Calculated properties

bare TiN(100) versus amorphous SiO2 with 4.1 OH per nm², initial uptake of (1-ethyl-1,4-cyclohexadiene)(ethylbenzene)ruthenium after the inhibitor butanal (100 Pa; a full layer wherever it stays), precursor at 10 Pa by transition-state theory on rev-vdW-DF2//r2SCAN+rVV10 (no better than guessing on published processes) (remark: this method missed its lab check on sticking probabilities; first steps on ideal surfaces, not a film's selectivity; one patch of a glass that a learned potential made; the limits are for a further step that takes 1 s or no time; the reference surface relaxed to a lower form; the slab has a lower form; this approach missed its lab check on selectivity; uptake on SiO2 is rough; uptake on TiN(100) may be too low) => lower limit of log10 of the uptake rate on TiN(100) over that on SiO2 (150 °C) -62.9, lower limit of log10 of the uptake rate on TiN(100) over that on SiO2 (250 °C) -50.9, lower limit of log10 of the uptake rate on TiN(100) over that on SiO2 (350 °C) -42.6, upper limit of log10 of the uptake rate on TiN(100) over that on SiO2 (150 °C) -56.8, upper limit of log10 of the uptake rate on TiN(100) over that on SiO2 (250 °C) -43.1, upper limit of log10 of the uptake rate on TiN(100) over that on SiO2 (350 °C) -35.4